Simulation summary

Within DFT-r2SCAN, tetragonal Sc2PdGa2 (P4/mbm) is found to have an elastic constant C33 of 147.9 GPa, an elastic constant C44 of 73.90 GPa and a Poisson's ratio (Hill average) of 0.288.

Within DFT-PBEsol, VMnCo6 (P-6m2) is found to have an elastic constant C33 of 570.4 GPa, an elastic constant C44 of 128.3 GPa, a Poisson's ratio (Hill average) of 0.274, a longitudinal speed of sound in a polycrystal of 7.275 km/s, a transverse speed of sound in a polycrystal of 4.061 km/s and an elastic Debye temperature of 621.4 K.

CaYSeS (P4mm) was studied in DFT-PBEsol, where its elastic constant C33 equals 187.8 GPa, its elastic constant C44 equals 32.82 GPa, its Poisson's ratio (Hill average) equals 0.241, its longitudinal speed of sound in a polycrystal equals 5.577 km/s, its transverse speed of sound in a polycrystal equals 3.260 km/s and its elastic Debye temperature equals 381.8 K.

Within rev-vdW-DF2, rhombohedral HfSHCl (R3m) is found to have an elastic constant C33 of 49.26 GPa, an elastic constant C44 of 10.93 GPa and a Poisson's ratio (Hill average) of 0.250.

BaAt2 (P-3m1) was studied in HSE06+D3, where its elastic constant C33 equals 8.39 GPa, its elastic constant C44 equals 2.43 GPa and its Poisson's ratio (Hill average) equals 0.295.

Within DFT-HSE06, tetragonal HfWN (P4/nmm) is found to have an elastic constant C33 of 492.0 GPa, an elastic constant C44 of 146.5 GPa, a Poisson's ratio (Hill average) of 0.263, a longitudinal speed of sound in a polycrystal of 5.655 km/s, a transverse speed of sound in a polycrystal of 3.206 km/s and an elastic Debye temperature of 449.3 K.

rhombohedral cadmium hafnate (R-3) (at the lattice parameters of CaHfO3) was studied in DFT-PBEsol, where its elastic constant C33 equals 173.7 GPa, its elastic constant C44 equals 28.48 GPa, its Poisson's ratio (Hill average) equals 0.360, its longitudinal speed of sound in a polycrystal equals 4.844 km/s, its transverse speed of sound in a polycrystal equals 2.267 km/s and its elastic Debye temperature equals 320.9 K.

Within DFT-HSE06, trigonal Y3PSb2 (P-3m1) is found to have an elastic constant C33 of 120.7 GPa, an elastic constant C44 of 61.35 GPa, a Poisson's ratio (Hill average) of 0.234, a longitudinal speed of sound in a polycrystal of 4.922 km/s, a transverse speed of sound in a polycrystal of 2.902 km/s and an elastic Debye temperature of 318.6 K.

Within DFT-r2SCAN, rhombohedral V5W2 (R-3m) is found to have an elastic constant C33 of 305.7 GPa, an elastic constant C44 of 57.83 GPa, a Poisson's ratio (Hill average) of 0.389, a longitudinal speed of sound in a polycrystal of 5.305 km/s, a transverse speed of sound in a polycrystal of 2.262 km/s and an elastic Debye temperature of 316.0 K.

Within DFT-PBEsol, rhombohedral TaIr3O8 (R-3) is found to have an elastic constant C33 of 387.4 GPa, an elastic constant C44 of 149.1 GPa, a Poisson's ratio (Hill average) of 0.332, a longitudinal speed of sound in a polycrystal of 6.201 km/s, a transverse speed of sound in a polycrystal of 3.107 km/s and an elastic Debye temperature of 483.8 K.

Within DFT-PBEsol, tetragonal Ta3Ni4 (I4/mmm) is found to have an elastic constant C33 of 373.8 GPa, an elastic constant C44 of 102.3 GPa, a Poisson's ratio (Hill average) of 0.335, a longitudinal speed of sound in a polycrystal of 5.053 km/s, a transverse speed of sound in a polycrystal of 2.519 km/s and an elastic Debye temperature of 353.2 K.

hexagonal Eu4PdCuZn2 (P-6m2) was studied in rVV10, where its elastic constant C33 equals 26.15 GPa, its elastic constant C44 equals 12.70 GPa, its largest spin moment on one atom equals 6.917 μB, its Poisson's ratio (Hill average) equals 0.315, its longitudinal speed of sound in a polycrystal equals 2.539 km/s and its transverse speed of sound in a polycrystal equals 1.321 km/s.

Within DFT-PBEsol, hexagonal Pd2Ge is found to have an elastic constant C33 of 179.1 GPa, an elastic constant C44 of 87.70 GPa, a Poisson's ratio (Hill average) of 0.385, a longitudinal speed of sound in a polycrystal of 4.737 km/s, a transverse speed of sound in a polycrystal of 2.050 km/s and an elastic Debye temperature of 281.2 K.

hexagonal MgZrSe2 (P6_3/mmc) was studied in DFT-r2SCAN, where its elastic constant C33 equals 173.2 GPa, its elastic constant C44 equals 64.18 GPa, its Poisson's ratio (Hill average) equals 0.247, its longitudinal speed of sound in a polycrystal equals 5.421 km/s, its transverse speed of sound in a polycrystal equals 3.144 km/s and its elastic Debye temperature equals 381.2 K.

Within DFT-PBEsol, rhombohedral CuAgSn6 (R-3) is found to have an elastic constant C33 of 66.12 GPa, an elastic constant C44 of 16.50 GPa, a Poisson's ratio (Hill average) of 0.390, a longitudinal speed of sound in a polycrystal of 3.278 km/s, a transverse speed of sound in a polycrystal of 1.390 km/s and an elastic Debye temperature of 162.3 K.

Within DFT-r2SCAN, tetragonal La2Ni2SnSiAs2 (P4mm) is found to have an elastic constant C33 of 109.9 GPa, an elastic constant C44 of 17.18 GPa, a Poisson's ratio (Hill average) of 0.323, a longitudinal speed of sound in a polycrystal of 4.197 km/s, a transverse speed of sound in a polycrystal of 2.147 km/s and an elastic Debye temperature of 256.7 K.